Simulation summary

With DD-PBE0 on HSE06 geometries, we obtain for the N_O–N_O pair in ordered Hf0.5Zr0.5O2 in Pc (polar orthorhombic phase, Hf and Zr in alternate (001) planes, charge +3, spin 1/2, on the O site with 2 Hf and 1 Zr at a mean 2.11 Å and the O site with 2 Hf and 2 Zr at a mean 2.19 Å, about C1 symmetry, nucleus: Zr with 5 O at 1.97 to 2.20 Å and 2 N at 2.26 to 2.42 Å, 2.42 Å from the atom with the most spin) (remark: the isotropic part lacks core polarization) an axial ⁹¹Zr hyperfine coupling b (A∥ = a + 2b) of -7.77 MHz. With RPBE on r²SCAN geometries, we obtain for interstitial Sn in TiTaN2 in I41/amd (an ordered alloy) (remark: not checked against measurements; it pushes an atom of N off its site) a solution energy (against bulk Sn) of 12.38 eV. With DFT-r2SCAN, we obtain for cubic BN (F-43m) with Ge on 3.12% of the B sites (2.7×10²¹ cm⁻³) (periodic array of neutral dopants, at the undoped r2SCAN lattice) (remark: not checked against measurements) a change from spin-orbit coupling in the Fermi level's depth in the band (undoped host with as many electrons in rigid bands) of 0.000 eV. With DFT-r2SCAN, we obtain for MgZnO2 (Pmc21) with 12.5% of the Zn sites occupied by Sn (2.6×10²¹ cm⁻³) (ordered alloy, neutral dopants in a periodic supercell, undoped r2SCAN lattice parameters, without SOC) (remark: not checked against measurements; the host is distorted throughout the cell) a mean energy of the Sn p level in the conduction band (above the valence band edge) of 5.42 eV, a bottom of the Sn p level in the conduction band (above the valence band edge) of 4.77 eV, a top of the Sn p level in the conduction band (above the valence band edge) of 6.94 eV, a filling of the Sn p level in the conduction band of 0.0 % and a share on Sn of the Sn p level in the conduction band of 31 %. With RPBE//rev-vdW-DF2, we obtain for the reaction Al(CH3)2Cl* → Al(CH3)Cl* + CH3* on Al/Ni-terminated NiAl(110) precovered with 3.0 Me-amd per nm² (1.64 nm² cell, Me-amd: N,N'-dimethylacetamidinate) (remark: the reactant is unbound in this method, so this means little) an activation barrier from the adsorbed reactant of 2.83 eV. Calculations on an O atom (neighbours Zn at 1.90 Å (which has 3 O), Zn at 1.92 Å (3 O), Zn at 1.97 Å (4 O), Zn at 2.08 Å (4 O); 2.61 Å from the defect) at an O vacancy (charge +2; the missing O was bonded to 1 Ga and 3 Zn; nearest metals Zn at 2.3 Å, Zn at 2.4 Å, Ga at 2.7 Å, Zn at 2.7 Å and Zn at 3.2 Å) in a-GaZnO (Ga:Zn = 1:5) (broadening = 1 eV, energy calibrated to expt. ZnO peak) with LAK with a full core hole on r²SCAN geometries (remark: not checked against measurements; a learned potential made the glass) yield a peak cross-section of the O K-edge absorption (1st of 2 peaks) of 1.39 Mb and a peak cross-section of the O K-edge absorption (2nd of 2 peaks) of 0.42 Mb. With LC-ωPBE-D3(BJ)/SMD//B3LYP-D4, we obtain for the aqueous-phase reaction Sc(OH)2(H2O)-NHSc(OH)2(H2O) + H2O2 breaking the Sc-N bond but not the O-O bond of H2O2 (cluster model of ScN) (with 3 extra explicit water molecules and 1 M etchant, route where the new group first attaches to the metal) (remark: this method missed its lab check; the change with temperature is unreliable; the metal has fewer neighbors than in many solids, so may react far more easily than its film; the metal may hold too few waters; ωB97M-V's barriers on metals are below measured ones; forms with a further bridge, which can be much lower, were left out) a log10 of the Eyring rate per bond in s⁻¹ (80 °C, 1 mol/L of etchant) of 4.5. Calculations on an C atom in an interstitial position near the boundary between nitrided SiO2 and 4H-SiC polar faces (5.5 Å into the amorphous SiO2 from interface 1, the Si face, (0001), of 4H-SiC against nitrided SiO2, bonded to 1 O + 1 Si at charge +2, bonded to 1 O + 2 Si at charge -1) with DFT-HSE06 (remark: one site in one model; includes a wider rearrangement of the stack; this method missed its lab check) yield an effective correlation energy U (charge +1) of -0.73 eV.